According to DFT-PBEsol, wurtzite AlN with B on 2.08% of the cation sites (stress-free, one quasi-random Al47BN48 cell, uniform polarization reversal through the layered hexagonal structure) has a spontaneous polarization P$_s$ (half the switched charge along c) of 134.8 μC cm⁻². At the scalar-relativistic r2SCAN level, an isolated pair of neutral Sc and Ir atoms (lowest electronic state found, positive if the Ir end is positive) shows an electric dipole moment μ(r = 0.7 Å) of -3.12 D, an electric dipole moment μ(r = 0.8 Å) of -2.39 D, an electric dipole moment μ(r = 0.9 Å) of -2.80 D, an electric dipole moment μ(r = 1 Å) of -3.60 D, an electric dipole moment μ(r = 1.1 Å) of -4.35 D and an electric dipole moment μ(r = 1.2 Å) of -4.81 D. According to r2SCAN+rVV10, atomic N adsorbed on bare Al(111) (coverage 0.91 per nm²) has a shortest N-Al bond length between adsorbate and surface of 1.83 Å. According to HSE06 on r2SCAN geometries (VASP), Sc_Ga at the ESF on the (111) plane in gallium monoarsenide [F$\bar{4}$3m, No. 216] (in the q = 0 charge state) (remark: not checked against measurements) has a ΔE$_{seg}$ (site adjacent to the fault plane, nearest position, negative = segregation favored) of -0.065 eV. According to HSE06 on r2SCAN geometries, an H atom (neighbours Ga at 1.69 Å (which has 4 O), Ga at 1.93 Å (3 O), Ga at 2.06 Å (3 O); nearest O at 2.42 and 2.46 Å) at an O vacancy holding one H (charge 0; as H on metal; the missing O was bonded to 3 Ga; nearest metals Ga at 1.6 Å, Ga at 1.8 Å, Ga at 2.0 Å, Ga at 3.2 Å and Ga at 3.4 Å) in amorphous Ga$_2$O$_3$ (a-Ga$_2$O$_3$) (remark: a learned potential made the glass; this form is never the stable one in HSE06) has a s-orbital spin population in the atom's PAW sphere of 0.035 electrons. At the DFT (r2SCAN) level, an O atom (bonded to 4 Zn; 3.00 Å from the defect) at an O vacancy holding one H (charge -1; as H on metal; the missing O was bonded to 1 Ga and 2 Zn; nearest metals Zn at 1.6 Å, Zn at 1.7 Å, Zn at 2.1 Å, Zn at 2.2 Å and Zn at 3.3 Å) in a-In–Ga–Zn–O with cation ratio In:Ga:Zn = 1:1:4 (remark: not checked against measurements; a learned potential made the glass; it may ionize in a larger cell; metals trap two of the electrons, and in HSE06 such forms are almost never as stable as charge +1; includes a lasting rearrangement of the glass; without the cell's charged background, about 0.2 eV higher per unit of positive charge; with the core hole its sign may differ) shows an initial-state O 1s core-level shift (CLS) from the mean O binding energy in the defect-free film of -0.07 eV and an initial-state O 1s core-level binding energy shift relative to the same atom in the defect-free structure of -0.07 eV. At the PBE0-D3(BJ) level, the gas-phase reaction [Cu(OEt)]2 → 2 Cu(OEt) (remark: not checked against measurements) shows a dissociation enthalpy (T = 298 K) of 218.3 kJ mol⁻¹ and a reaction entropy at a temperature of 298 K and a pressure of 1 bar of 191 J/(mol K). According to rev-vdW-DF2, splitting of chemisorbed AlClI$_2$ into adsorbed AlI$_2$ and a chlorine adatom on Al-terminated Al$_3$Ta(110) (remark: this method missed its lab check; no saddle was found on the path; the top lies below the separated reactants or products) has an activation energy along the proposed path, from the adsorbed reactant of 0.34 eV and a maximum energy along the proposed reaction path, relative to the gas-phase reactant of -2.24 eV.